Simulation summary

HSE06 ΔSCF on r²SCAN geometries predicts that an O atom (neighbours Ga at 1.83 Å (which has 4 O), Zn at 1.93 Å (3 O), Zn at 2.01 Å (4 O); 3.04 Å from the defect) at interstitial H (charge -1; as H on metal; nearest metals Zn at 1.7 Å, Zn at 1.7 Å, Ga at 2.8 Å, Zn at 3.4 Å and Ga at 3.5 Å) in glassy InGaZnO₄ (remark: not checked against measurements; a learned potential made the glass; usually not the lowest form at this charge; includes a lasting rearrangement of the glass; without the cell's charged background, about 0.2 eV higher per unit of positive charge) has a core-level O 1s binding-energy shift (relative to its element's mean in the defect-free film) of -0.36 eV.

r²SCAN+rVV10 predicts that a short-circuited TaN(111)/ZnO(0001)/TaN(111) capacitor with a wurtzite film and N-terminated electrodes (8 cation planes thick, rock-salt TaN strained to fit the film, abrupt single-domain model, at the interface that the polarization points away from) (remark: not checked against measurements; an electrode reconstructed) has a distance from the film's outermost cations to the electrode's first plane of 2.58 Å, a buckling of the electrode's first plane of 0.00 Å, a Bader charge of the nearer half of the electrode of 2.12 e/nm², a mean Bader charge of the film's outermost O of -1.27 e and a greatest height of the film's O beyond its outermost cations of 0.66 Å.

RPBE//rev-vdW-DF2 gives scission of surface-bound CCC into surface-bound C2 and a carbon adatom on the Ni/Si termination of NiSi(111) (remark: a much lower path may exist) an activation barrier from the adsorbed reactant of 2.04 eV.

r²SCAN+rVV10 gives a single iridium adatom on copper (110) subjected to 1.5% in-plane biaxial compression (remark: this method missed its lab check on metal adatoms; the adatom is metastable, as it's lower once it enters or rearranges the surface) an adsorption energy from the free atom (negative if bound) of -5.602 eV.

r²SCAN ΔSCF predicts that H at an interstitial site paired with Si replacing Ga (Hᵢ–Si_Ga) in zinc-blende gallium(III) arsenide (charge 0, atom: As with 3 Ga at 2.46 Å and 1 Si at 2.80 Å, 2.8 Å from the defect) (remark: such values missed their lab check; one k-point can split like atoms by about 0.3 eV) has a core-level As 3d binding-energy shift (relative to the perfect crystal) of -0.29 eV, an initial-state part of the As 3d shift (relative to the perfect crystal) of -0.19 eV and a final-state (screening) part of the As 3d shift (relative to the perfect crystal) of -0.10 eV.

HSE gives a Si dangling bond (backed by three Si) near the interface of HfSiO4 on Si(001) (0.5 Å into the Si from interface 2, the lower (001) face of Si against HfSiO4, total charge +1, reaction: Si-H + H in a bond of the channel → bare Si + H2) (remark: one path at one site in one model; the H2 is bound to the site; this method missed its lab check) an energy of the initial state relative to the neutral dangling bond alone, H2 in the gas and a hole at the valence edge of Si of -0.37 eV, an energy of the transition state relative to the neutral dangling bond alone, H2 in the gas and a hole at the valence edge of Si of 0.37 eV and an energy of the final state relative to the neutral dangling bond alone, H2 in the gas and a hole at the valence edge of Si of -0.18 eV.

a collision-limit estimate on PBE0-D3(BJ) predicts that the gas-phase reaction Cu(nacnac)(vtms) → Cu(nacnac) + SiMe3(vinyl) (nacnac: N,N'-dimethyl-2,4-pentanediiminato, vtms: vinyltrimethylsilane) (remark: not checked against measurements) has a log10 of an upper bound on the high-pressure rate constant in s⁻¹ (200 °C) of 3.8, a log10 of an upper bound on the high-pressure rate constant in s⁻¹ (300 °C) of 6.6 and a log10 of an upper bound on the high-pressure rate constant in s⁻¹ (400 °C) of 8.6.

transition-state theory on RPBE//r²SCAN+rVV10 gives the reaction H(g) + H* → H2(g) (abstraction by a radical) at a surface N atom on H-terminated AlN(0001̄) (H on three top atoms in four, 1.00 nm² cell) (remark: r2SCAN+rVV10 missed its lab check on barriers) a log10 of the rate of crossing the barrier in s⁻¹ (from the gas at 1 Torr, per free site, 1100 °C) of 4.7, a log10 of the rate of crossing the barrier in s⁻¹ (from the gas at 1 Torr, per free site, 1350 °C) of 4.8 and a log10 of the rate of crossing the barrier in s⁻¹ (from the gas at 1 Torr, per free site, 1600 °C) of 5.0.

optB88-vdW//rev-vdW-DF2 gives the reaction Ti(CH3)(Cp)* → Ti(Cp)* + CH3* on Si-terminated C49-TiSi2(021) (axes a < c < b) (remark: this method puts whole depositions too far uphill) a reaction energy (each species adsorbed separately) of -1.23 eV.

ωB97X-D3(BJ) gives the product complex of the gas-phase ligand exchange HfCl4 + Al(N(CH3)2)3 → Hf(N(CH3)2)Cl3 + Al(N(CH3)2)2Cl (singlet) an entropy at 298 K and 1 bar relative to the separated reactants of -198.5 J/(mol K), a Hf-N distance (additional bond between the two reactants) of 2.24 Å, a Hf-N Mayer bond order (additional bond between the two reactants) of 0.65 and a total Hirshfeld charge on the first reactant's atoms of -0.19 e.

r²SCAN-D4//ωB97X-D3(BJ) predicts that gaseous W(CO)(NO) (name: carbonyl(nitrosyl)tungsten) (remark: not checked against measurements) has a vertical ionization energy of 7.55 eV, a vertical electron affinity of 1.69 eV, an adiabatic electron affinity of 1.77 eV and an anion vertical detachment energy of 1.77 eV.

transition-state theory on RPBE//r²SCAN+rVV10 predicts that the ligand transfer O* + SOCl2 → O-SOCl* + Cl*, which hands Cl to a top Mo atom (originally bonded to 6 O) on clean (010) facet of α-MoO₃ (1.29 nm² cell) (remark: not checked against measurements; a lower path may exist; the slab may be too thin) has a log10 of the rate of crossing the barrier in s⁻¹ (from the gas at 1 Torr, per free site, 150 °C) of -33.4, a log10 of the rate of crossing the barrier in s⁻¹ (from the gas at 1 Torr, per free site, 250 °C) of -26.9 and a log10 of the rate of crossing the barrier in s⁻¹ (from the gas at 1 Torr, per free site, 350 °C) of -22.5.